Ni2GaSb2 (P-3m1); DFT (r2SCAN); density ρ 7.02 g cm⁻³; cohesion energy 3.65 eV/atom; N(EF) 0.41 per eV per atom
FeB-type YCu (Pnma); DFT (r2SCAN); density ρ 5.88 g cm⁻³; energy relative to the most stable decomposition products -39 meV per atom; cohesion energy 4.26 eV/atom; N(EF) 0.61 per eV per atom
tetragonal YThBi₄ (P4mm, No. 99); r²SCAN+rVV10; density ρ 10.33 g cm⁻³; energy relative to the most stable decomposition products 80 meV per atom; cohesion energy 4.13 eV/atom; N(EF) 0.56 per eV per atom
GaSbO4 (P21/c); r²SCAN+rVV10; density ρ 6.59 g cm⁻³; cohesion energy 4.74 eV/atom [experiment: GaSbO4 (tetragonal, P42/mnm): density 6.57 g/cm³ (powder, from lattice parameters, X-ray density)]
trigonal Cs₂LiCoH₆ (P3̄m1, No. 164); DFT (r2SCAN); density ρ 3.62 g cm⁻³; energy relative to the most stable decomposition products -46 meV per atom; cohesion energy 2.54 eV/atom
rhombohedral GdZnPO (R3̄m, No. 166); r²SCAN+rVV10; density ρ 6.72 g cm⁻³; energy relative to the most stable decomposition products -77 meV per atom; cohesion energy 5.17 eV/atom
triclinic PbZn₄Sn₃O₁₂ (P1, No. 1); r²SCAN+rVV10; density ρ 7.41 g cm⁻³; energy relative to the most stable decomposition products 23 meV per atom; cohesion energy 4.40 eV/atom
Ca4Cu8H (Pm), no spin; DFT (r2SCAN); density ρ 5.04 g cm⁻³; cohesion energy 3.31 eV/atom; N(EF) 0.396 per eV per atom
orthorhombic MgInCl₃ (Pnma, No. 62); r²SCAN+rVV10; density ρ 3.26 g cm⁻³; energy relative to the most stable decomposition products 31 meV per atom; cohesion energy 3.39 eV/atom
orthorhombic La₂YGaO₆ (Cmc2₁, No. 36); DFT (r2SCAN); density ρ 5.91 g cm⁻³; energy relative to the most stable decomposition products 18 meV per atom; cohesion energy 6.55 eV/atom
monoclinic HgFe₁₂O₁₃Cl₁₂ (P2₁/m, No. 11); r²SCAN+U+rVV10; density ρ 3.51 g cm⁻³; energy relative to the most stable decomposition products 36 meV per atom
1T-TiSeS; rev-vdW-DF2; density ρ 4.35 g cm⁻³; N(EF) 0.221 per eV per atom
tetragonal Li₂PdH₂ (I4/mmm, No. 139); DFT (r2SCAN); density ρ 4.14 g cm⁻³; energy relative to the most stable decomposition products -27 meV per atom; cohesion energy 2.85 eV/atom; N(EF) 0.07 per eV per atom
Ba(OH)2 (Pnma); r²SCAN+rVV10; density ρ 4.18 g cm⁻³; energy relative to the most stable decomposition products 26 meV per atom; cohesion energy 4.48 eV/atom [experiment: Ba(OH)2 (rhombic): density 4.5 g/cm³ (293 K)]
orthorhombic TiNbPd₈ (Pmm2, No. 25); DFT (r2SCAN); density ρ 10.96 g cm⁻³; energy relative to the most stable decomposition products 6 meV per atom; cohesion energy 4.86 eV/atom; N(EF) 0.50 per eV per atom
RhCu6Au (Cmmm); DFT (r2SCAN); density ρ 11.23 g cm⁻³; energy relative to the most stable decomposition products 20 meV per atom; cohesion energy 4.03 eV/atom; N(EF) 0.39 per eV per atom